formula  symmetry  theory  result
CdHg3Se2Te2  R3m  PET-OMat-S (machine-learned potential)  elastic constant C44 12.08 GPa; Poisson's ratio (Hill average) 0.331; longitudinal speed of sound in a polycrystal 2.812 km/s; transverse speed of sound in a polycrystal 1.413 km/s; elastic Debye temperature 146.1 K
AlB2Ga2N5  R3m  PET-MAD-S 1.6 (machine-learned potential)  elastic constant C44 118.9 GPa; Poisson's ratio (Hill average) 0.293; Vickers hardness (empirical estimate) 17.30 GPa; longitudinal speed of sound in a polycrystal 9.056 km/s; transverse speed of sound in a polycrystal 4.897 km/s; elastic Debye temperature 783.2 K
Li4RhAg3  R-3m  PET-MAD-S 1.6 (machine-learned potential)  elastic constant C44 15.19 GPa; Poisson's ratio (Hill average) 0.361; longitudinal speed of sound in a polycrystal 3.475 km/s; transverse speed of sound in a polycrystal 1.622 km/s; elastic Debye temperature 224.0 K
BaRh3Zn2  P6/mmm  DFT-HSE06  elastic constant C44 51.05 GPa; Poisson's ratio (Hill average) 0.312; longitudinal speed of sound in a polycrystal 4.486 km/s; transverse speed of sound in a polycrystal 2.346 km/s; elastic Debye temperature 297.4 K
Ti5Mo4Ir  P4/mmm  MACE-MPA-0 (machine-learned potential)  elastic constant C44 12.81 GPa; Poisson's ratio (Hill average) 0.419; longitudinal speed of sound in a polycrystal 4.583 km/s; transverse speed of sound in a polycrystal 1.714 km/s; elastic Debye temperature 231.4 K
Al2BaO8Ti2  P-3  rigid-ion Morse (force field)  elastic constant C44 24.72 GPa; Poisson's ratio (Hill average) 0.298; longitudinal speed of sound in a polycrystal 5.680 km/s; transverse speed of sound in a polycrystal 3.046 km/s; elastic Debye temperature 401.8 K
Ba4In3Mg  R-3m  PET-OMat-S (machine-learned potential)  elastic constant C44 9.44 GPa; Poisson's ratio (Hill average) 0.281; longitudinal speed of sound in a polycrystal 2.760 km/s; transverse speed of sound in a polycrystal 1.524 km/s; elastic Debye temperature 148.3 K
Cu2HgSe4Sn  I-4  PET-MAD-S 1.6 (machine-learned potential)  elastic constant C44 29.14 GPa; Poisson's ratio (Hill average) 0.347; longitudinal speed of sound in a polycrystal 3.603 km/s; transverse speed of sound in a polycrystal 1.744 km/s; elastic Debye temperature 200.2 K
Pb7Sn2  P-31m  MACE-MPA-0 (machine-learned potential)  elastic constant C44 8.49 GPa; Poisson's ratio (Hill average) 0.395; longitudinal speed of sound in a polycrystal 2.328 km/s; transverse speed of sound in a polycrystal 0.971 km/s; elastic Debye temperature 104.5 K
AlGaHf6  P-6m2  MACE-MPA-0 (machine-learned potential)  elastic constant C44 52.38 GPa; Poisson's ratio (Hill average) 0.337; longitudinal speed of sound in a polycrystal 3.755 km/s; transverse speed of sound in a polycrystal 1.864 km/s; elastic Debye temperature 228.5 K
C2MnMo3Sn2  P3m1  PET-OMat-S (machine-learned potential)  elastic constant C44 42.40 GPa; Poisson's ratio (Hill average) 0.311; longitudinal speed of sound in a polycrystal 4.522 km/s; transverse speed of sound in a polycrystal 2.367 km/s; elastic Debye temperature 324.6 K
BiSbSc2Ti2  I4mm  PET-MAD-S 1.6 (machine-learned potential)  elastic constant C44 31.18 GPa; Poisson's ratio (Hill average) 0.297; longitudinal speed of sound in a polycrystal 4.211 km/s; transverse speed of sound in a polycrystal 2.264 km/s; elastic Debye temperature 269.6 K
Ca3CuN2O  P4/mmm  SevenNet-l3i5 (machine-learned potential)  elastic constant C44 31.41 GPa; Poisson's ratio (Hill average) 0.278; longitudinal speed of sound in a polycrystal 6.095 km/s; transverse speed of sound in a polycrystal 3.381 km/s; elastic Debye temperature 450.7 K
CaF6NaSc  P3  PET-MAD-S 1.6 (machine-learned potential)  elastic constant C44 57.67 GPa; Poisson's ratio (Hill average) 0.264; longitudinal speed of sound in a polycrystal 6.532 km/s; transverse speed of sound in a polycrystal 3.700 km/s; elastic Debye temperature 549.1 K
Co6W  I4/mmm  PET-OMat-S (machine-learned potential)  elastic constant C44 147.0 GPa; Poisson's ratio (Hill average) 0.302; longitudinal speed of sound in a polycrystal 5.521 km/s; transverse speed of sound in a polycrystal 2.942 km/s; elastic Debye temperature 432.2 K
Al4FeNi2  I4/mmm  MACE-MPA-0 (machine-learned potential)  elastic constant C44 102.6 GPa; Poisson's ratio (Hill average) 0.263; longitudinal speed of sound in a polycrystal 6.974 km/s; transverse speed of sound in a polycrystal 3.956 km/s; elastic Debye temperature 553.2 K